Task: estimate the r²SCAN+rVV10 result for the reaction Zn-O + HCl → Zn-Cl + H-O of one molecule with one Zn-O bond in amorphous Zn2SiO4 (at one 2 Å bond picked as typical, with the attacked Zn bonded to 5 O, and the leaving O to 4 Zn at angles of 87°, 119° and 126° to the bond, in the product) (remark: a learned potential made the glass; other bonds change too; the molecule falls apart with no barrier).
Answer: leaving-group distance d(Zn–O_lg) at the attacked Zn 3.11 angstrom, Zn–Cl distance (attacked atom to the molecule's Cl) 2.23 angstrom, distance d(Cl–H) between the molecule's Cl and the H being transferred 3.81 angstrom and r(leaving O···transferred H) 0.98 angstrom

Task: estimate the r²SCAN+rVV10 result for the reaction Zn-O + H2 → Zn-H + H-O of one molecule with one Zn-O bond in non-crystalline InGaZnO$_4$ (at one 1.99 Å bond picked for a low product, with the attacked Zn bonded to 4 O, and the leaving O to 1 Ga, 1 Zn and 1 In at angles of 100° and 116° to the bond, with the molecule beside it, before it reacts) (remark: a learned potential made the glass; other bonds change too).
Answer: leaving-group distance d(Zn–O_lg) at the attacked Zn 2.09 angstrom, interatomic distance from the attacked Zn center to the attacking H of the reacting molecule 2.81 angstrom, attacking hydrogen–transferred hydrogen separation 0.76 angstrom and r(leaving O···transferred H) 3.21 angstrom